Computed values

Crystal	Space group	Theory	net magnetic moment μ [μB per atom]
FeNi2ZnN	P4/mmm	PBEsol	0.24